First-principles data

When a Ga atom (neighbours O at 1.80, 1.86 and 1.88 Å; H at 1.65 Å; nearest metal Zn at 2.99 Å; 1.65 Å from the defect) at an O vacancy holding one H (charge +1; as H on metal; the missing O was bonded to 2 Ga and 1 Zn; nearest metals Ga at 1.7 Å, Ga at 1.8 Å, Zn at 3.4 Å, Ga at 3.9 Å and In at 3.9 Å) in reduced-density amorphous InGaZnO4 (ρ = 5.24 g cm⁻³) is calculated with HSE06 ΔSCF on r²SCAN geometries (remark: not checked against measurements; a learned potential made the glass; without the cell's charged background, about 0.2 eV higher per unit of positive charge), the EB(Ga 2p) − ⟨EB(Ga 2p, defect-free film)⟩ is 0.21 eV.